rhombohedral Mn2Co4GaSn [R-3m] / r2SCAN / energy of formation -0.2 eV per atom
orthorhombic Mg2HF3 [Amm2] / r2SCAN + spin-orbit coupling / valence spin splitting 0.00 meV / conduction spin splitting 0.00 meV
tetragonal Y2ScAu2 [P4/mbm] / r2SCAN / volume 24 Å³ per atom
Y2CoRh [Amm2] / r2SCAN / resistivity times mean free path along worst axis 54.9 ×10⁻¹⁶ Ω m²